Simulation summary

Task: estimate the r2SCAN+rVV10 result for GaMe3 adsorbed on β-Si3N4(0001) with 6.0 F and 6.0 NH per nm² (coverage 0.67 per nm², intact).
Answer: shortest Ga-F bond length between adsorbate and surface 2.35 Å